DFT results

With rev-vdW-DF2, we obtain for a parallel bilayer of GaSe midway between AbbA BccB and AbbA CaaC stacking (sites lettered from the bottom, anions in capitals, doped by two symmetric gates, carriers at 300 K, atoms held fixed) (remark: not checked against measurements) an electronic free energy relative to AbbA BccB stacking with 3×10¹³ electrons per cm² of 14.17 meV per unit cell.